Simulation summary

According to r2SCAN, a Zn atom (bonded to 5 O; to 4 O without the defect; 2.33 Å from the defect) at an O vacancy holding one H (charge +1; as H on metal; the missing O was bonded to 1 In, 1 Ga and 1 Zn; nearest metals Ga at 1.8 Å, In at 2.1 Å, Zn at 2.3 Å, Ga at 3.1 Å and In at 3.7 Å) in amorphous In-Ga-Zn-O (In:Ga:Zn = 3:2:1) (remark: such values missed their lab check; a learned potential made the glass) has a ⁶⁷Zn NQCC (C_Q) of 19.3 MHz and a η_Q of 0.31. At the r²SCAN on r²SCAN+rVV10 geometries level, a surface Ru atom (bonded to 9 Ru, and to O and C of the adsorbate; level with the adsorbate-free surface's top heavy atom; one of 3 alike) beside intact adsorbed Cr(CO)6 on Ru(0001) (clean surface) (θ = 0.99 nm⁻²) (remark: at best metastable, as a reacted form is lower) shows a Bader charge on Ru in the ground state of 0.20 e and a Bader charge of Ru with the core hole (hole charge included) of -0.12 e. At the HSE06 level, a Mg_C-S_C pair in diamond (carbon) (charge -1, spin 1/2, about Cs symmetry, nucleus: S with 3 C at 1.71 to 1.84 Å and 1 Mg at 2.12 Å, part of the defect and with the most spin) (remark: this charge is never the stable one; probably depends on the cell's size) shows a net unpaired spin inside the atomic Voronoi polyhedron of 0.249 electrons, an atomic s spin population ρ_s (PAW sphere) of 0.008 electrons, a spin-up minus spin-down p occupation in the atom's PAW sphere of 0.127 electrons and a d-orbital spin population in the atom's PAW sphere of 0.055 electrons. At the ωB97X-D3(BJ) level, the ReF6·(CH3)3CNH2 adduct preceding gas-phase protolysis to Re((CH3)3CNH)F5 and HF (doublet state) shows a molar entropy at 298 K and 1 bar referenced to the isolated reactants of -190.9 J/(mol K), a q_Hirshfeld (first reactant fragment) of -0.33 e and a spin density summed over the first reactant's atoms of 0.99. According to r2SCAN, tetragonal vanadium trialuminide (space group #139) (tI8 D0₂₂, shear loading on (001) toward [010], all other stresses relaxed) (remark: past the first instability in r2SCAN) has a volume strain ε_V under 24.5% applied shear strain of 5.0 %, a volume strain ε_V under 26.8% applied shear strain of 5.6 %, a volume strain ε_V under 28% applied shear strain of 6.0 % and a volume strain ε_V under 29.8% applied shear strain of 6.4 %. At the r2SCAN level, an O atom (neighbours Zn at 1.99 Å (which has 4 O), Zn at 2.00 Å (4 O), In at 2.33 Å (6 O), In at 2.42 Å (6 O), In at 2.58 Å (6 O); 2.69 Å from the defect) at an O vacancy holding one H (charge -1; as H on metal; the missing O was bonded to 1 In and 3 Zn; nearest metals Zn at 2.0 Å, Zn at 2.2 Å, In at 2.2 Å, Zn at 2.4 Å and Zn at 3.2 Å) in amorphous In-Ga-Zn oxide (In:Ga:Zn = 2:1:3) (remark: such values missed their lab check; a learned potential made the glass; it may ionize in a larger cell; metals trap two of the electrons, and in HSE06 such forms are almost never as stable as charge +1; the sign means little, as η is near 1) shows a C_Q(¹⁷O) of 1.93 MHz and a η_Q of 0.91. According to harmonic transition-state theory on r²SCAN+rVV10//rev-vdW-DF2, the reaction Co(tmeda)* + O* → Co(CH3N(CH3)CH2CHN(CH3)CH3)* + OH* on Co(0001) (tmeda: tetramethylethylenediamine) (remark: the same calculation in rev-vdW-DF2 missed its lab check on barriers) has a log10 k_fwd (s⁻¹ per site, unit coverages) at 200 °C of -4.3, a log10 k_fwd (s⁻¹ per site, unit coverages) at 300 °C of -1.3, a log10 k_fwd (s⁻¹ per site, unit coverages) at 400 °C of 0.8 and a log10 of the reverse rate constant in s⁻¹ at 300 °C, per site at unit coverages of 4.3. According to r2SCAN, a Hf_Zr-H_i pair in baddeleyite (zirconium oxide) (charge -1, atom: Hf with 7 O at 2.05 to 2.24 Å, part of the defect) has a ground-state Bader charge of Hf of 2.64 e. According to r²SCAN on r²SCAN+rVV10 geometries, one triplet O2 molecule in amorphous TiSi2O6 (at one cell's lowest site, centred 2.97 Å from the nearest atom of the undisturbed glass, closest contact O to O 2.94 Å) (remark: not checked against measurements; a learned potential made the glass; the search can miss sites where the gas takes an electron or reacts) has a dissolution energy (referenced to the free gas, negative if favorable) of -0.10 eV. According to r2SCAN, P at a vacancy trap on the N sublattice of hexagonal tantalum mononitride (space group #189) (5 Ta and 2 N around the phosphorus atom) has a Bader charge on P of -1.28 e and a P Bader volume of 15.3 Å³. According to r2SCAN, a Ga atom (bonded to 5 O; 3.42 Å from the defect) at interstitial H (charge -1; as H on metal; nearest metals In at 1.8 Å, In at 3.0 Å, Ga at 3.1 Å, Ga at 3.2 Å and Ga at 3.2 Å) in amorphous In-Ga-Zn oxide (In:Ga:Zn = 1:4:1) (remark: not checked against measurements; a learned potential made the glass; usually not the lowest form at this charge; includes a lasting rearrangement of the glass; without the cell's charged background, about 0.2 eV higher per unit of positive charge; with the core hole its sign may differ) has an initial-state Ga 1s core-level binding energy shift relative to the Ga average in the defect-free film of -0.10 eV and a Ga 1s binding energy shift without final-state effects, relative to the same atom in the absence of the defect of -0.07 eV. At the transition-state theory on r²SCAN+rVV10 level, one Ne atom in amorphous phase of La2Si2O7 (at one cell's bottleneck, in a ring of 2 La, 3 Si and 5 O atoms, centred 0.88 Å from the nearest atom of the undisturbed glass, closest contact Ne to Si 2.48 Å) (remark: not checked against measurements; a learned potential made the glass; bonds of the glass change; uncertain by an order of magnitude or more; a real film may be far more permeable) shows a log₁₀ gas permeability in mol·m/(m²·s·Pa), that cell, dilute limit, 25 °C of -37.0, a log₁₀ gas permeability in mol·m/(m²·s·Pa), that cell, dilute limit, 200 °C of -28.5, a log₁₀ gas permeability in mol·m/(m²·s·Pa), that cell, dilute limit, 400 °C of -24.2 and a log₁₀ gas permeability in mol·m/(m²·s·Pa), that cell, dilute limit, 900 °C of -19.8.